First-principles data

1. amorphous InGaZnO4, O atom (bonded to 1 In, 1 Ga and 1 Zn; 3.80 Å from the defect) at an O vacancy (charge +2; the missing O was bonded to 1 In, 2 Ga and 1 Zn; nearest metals Ga at 2.3 Å, In at 2.4 Å, Ga at 2.5 Å, Ga at 2.8 Å and Zn at 2.9 Å): DFT (r2SCAN) (remark: not checked against measurements; a learned potential made the glass; without the cell's charged background, about 0.2 eV higher per unit of positive charge; with the core hole its sign may differ) O 1s BE shift (initial state only) vs. mean O BE of the defect-free film -0.02 eV, O 1s BE shift (initial state only, same atom, defective minus pristine) 0.15 eV